| Formula | Space group | Method | Refractive index at long wavelengths | Electronic permittivity | Refractive index at 589 nm | Birefringence at long wavelengths | Birefringence at 589 nm | Onset of direct absorption at 1 per μm [eV] |
|---|---|---|---|---|---|---|---|---|
| silver platinum bromide Ag2PtBr6 | R-3 | r2SCAN+rVV10 shifted to the HSE06 gap | 2.47 | 6.12 | 3.08 | 0.055 | 0.188 | 2.17 |